DFT results

At the r2SCANh level, Hg2MgZn3S4Se2 (space group Pm) (remark: doubtful: it includes the strain energy of another functional's geometry) shows an E_mix (ref. HgZn2S2Se and HgMg2S2Se, both R3m) of 4.343 meV per atom.